First-principles data

tetragonal YZnCuSi2 [#119] by GGA-PBEsol -> calculated VBM–CBM gap 0.0 eV
monoclinic Fe2CoNi5 [#10] by GGA-PBEsol -> calculated VBM–CBM gap 0.0 eV
Na2S [Pnma] by DSH -> calculated VBM–CBM gap 4.3 eV
rhombohedral ordered Mg0.25Cd0.75Se [#160] by DD-RSH-CAM -> calculated VBM–CBM gap 2.3 eV
tetragonal SrMgAl [#129] by HISS -> calculated VBM–CBM gap 0.0 eV
double perovskite Rb2LiYBr6 by DD-RSH-CAM -> calculated VBM–CBM gap 6.9 eV
rhombohedral Bi3GaSe6 [#160] by DD-r²SCANH+SOC (remark: doubtful: the k-points may have missed a band edge, or a crossing of bands) -> calculated VBM–CBM gap 0.4 eV
trigonal Ti2CN4 [#164], on the lattice of Hf2CN4 by r²SCANh+SOC -> calculated VBM–CBM gap 1.5 eV